First-principles data

Compound & Space group & System & Method & Remark & Result \\
\hline
Al$_{4}$C$_{6}$Hf$_{2}$Zr & R-3m, #166 & Sn-for-Al substitution (Sn$_{Al}$) (site 1 of 2), 1 out of 16 & r²SCAN+SOC & doubtful: it includes the strain energy of another functional's geometry & substitution energy 2.17 eV \\
HfMn2P2 & I4/mmm & (100) surface, 7.6 Å film & TM & doubtful: it includes the strain energy of another functional's geometry & specific surface energy 2.76 J/m² \\
Zr2TiC2 & C2/m & (010) surface, 9.3 Å film & PET-OMat-S (machine-learned potential) & - & specific surface energy 1.54 J/m² \\
HgPb$_{2}$S$_{3}$ & C2/m, #12 & (100) surface plane, 12.0-Å-thick slab & r²SCAN & - & E$_{vac}$ − E$_{VBM}$ 4.74 eV \\
Cu$_{9}$NiPt$_{2}$ & Cmmm, #65 & neutral B in an interstitial position (B$_{i}$), 24-atom supercell & r²SCAN & - & density of states within about 0.4 eV of the Fermi energy 0.322 states/eV per atom \\
sodalite-type Al$_{6}$Cd$_{4}$O$_{12}$Te & - & Pb-for-Al substitution (Pb$_{Al}$), 1 out of 12 & LDA & doubtful: the moment doesn't fit the electron count, so bands are partly filled on this k-mesh & total magnetic moment per cell 0.749 Bohr magnetons; highest spin magnetic moment among all atomic sites 0.137 Bohr magnetons \\
F$_{4}$MgO$_{4}$V$_{3}$ & Pm, #6 & - & TPSS & - & highest spin magnetic moment among all atomic sites 1.717 Bohr magnetons \\
Al$_{2}$Co$_{2}$NiPt & P4mm, #99 & (110) surface plane, 3.9-Å-thick slab & vdW-DF2 & - & net spin moment 0.42 μB per atom \\